formula & system & theory & remark & result \\
\hline
wurtzite ZnS with Ca on 41.7% of the cation sites & stress-free, one quasi-random Zn28Ca20S48 cell, single domain & hybrid DFT (HSE06) & not checked against measurements & piezoelectric constant e33 1.24 C/m²; piezoelectric constant e31 -0.16 C/m²; piezoelectric constant e15 -0.09 C/m²; piezoelectric constant e31,f of a clamped film -1.01 C/m² \\
polar orthorhombic (Pca21) Hf0.5Zr0.5O2 with Sr on 3.12% of the cation sites and W on 3.12% of the cation sites & stress-free, one quasi-random Hf15Zr15SrWO64 cell, single domain, axis 1 the long one and 3 along the polarization as counted from fluorite & DFT (r2SCAN) & not checked against measurements & piezoelectric constant e33 -1.66 C/m²; piezoelectric constant e31 -2.74 C/m²; piezoelectric constant e32 -1.86 C/m²; piezoelectric constant e15 -0.41 C/m²; piezoelectric constant e24 0.67 C/m² \\
Hf0.5Zr0.5O2:(Al,H) in the polar Pca2₁ phase, 3.12% cation-site Al and 1.56% anion-site H & 0 GPa, Zr16Hf15AlO63H quasirandom supercell, single configuration, single domain, 1-axis on the long axis, 3-axis on the polarization vector as defined from cubic fluorite & DFT (r2SCAN) & not checked against measurements & piezoelectric constant e33 -1.51 C/m²; piezoelectric constant e31 -1.90 C/m²; piezoelectric constant e32 -1.65 C/m²; piezoelectric constant e15 -0.32 C/m²; piezoelectric constant e24 0.68 C/m² \\
In and Gd co-doped wurtzite AlN (8.33% and 8.33% of cation sites, respectively) & 0 GPa, Al40In4Gd4N48 quasirandom supercell, single configuration, one polar domain & DFT (LDA) & not checked against measurements & piezoelectric constant e33 1.60 C/m²; piezoelectric constant e31 -0.65 C/m²; piezoelectric constant e15 -0.41 C/m²; piezoelectric constant e31,f of a clamped film -1.23 C/m² \\